Calculated properties

1. alpha-zirconium monosilicide(1 0 0) slab, slab thickness = 10.4 Å: GGA-PBEsol ⟨d_NN⟩ 2.560 angstrom, geometric slab thickness excluding atomic radii 8.832 angstrom, separation of the closest pair of atoms 2.428 angstrom
2. CsCuCl2Br(1 0 0) slab in Cmcm, slab thickness = 7.2 Å: GGA-PBE (remark: doubtful: it includes the strain energy of another functional's geometry) surface energy σ 0.17 J/m²
3. Zn4GeSiO8 in I-4, neutral native silicon interstitial (Si_i), supercell size: 28 atoms: GGA-PBEsol maximum host-atom displacement Δr_max 1.501 angstrom
4. ScTaO4 in C2/c: GGA-PBE atomic volume 11.3 Å3/atom
5. V2MnFe in P4/mmm: GGA-PBE net magnetization 0.15 μB/atom
6. Cd4Te3Se in P-43m: PET-MAD-S 1.6 (machine-learned potential) shear sound speed (polycrystalline) 1.552 km/s, Debye temperature from elastic wave velocities 160.9 K
7. SnGeO4 in Cmmm: GGA-PBEsol calculated VBM–CBM gap 0.56 eV
8. cadmium diphosphide(0 1 0) slab in Pna2_1, slab thickness = 5.5 Å: HSE06@PBE electron affinity 3.34 eV
9. W6C5(1 1 0) slab in C2/m, slab thickness = 4.4 Å: MACE-MPA-0 (machine-learned potential) surface energy σ 2.53 J/m²
10. yttrium fluoride in Pm-3m, hafnium replacing yttrium (Hf_Y), sublattice concentration 1/8: GGA-PBE length of lattice vector a 4.354 angstrom, average distance from the impurity site to the 6 nearest atoms 2.091 angstrom, volumetric strain based on volume per atom -1.505 %
11. InGaNAs in R3m, (11-20) surface, 5.6 Å film: GGA-PBE ⟨d_NN⟩ 2.176 angstrom, geometric slab thickness excluding atomic radii 4.820 angstrom, separation of the closest pair of atoms 1.923 angstrom
12. MgZnTe2(11-20) slab in P3m1, slab thickness = 8.9 Å: HSE06@PBE electron affinity 3.13 eV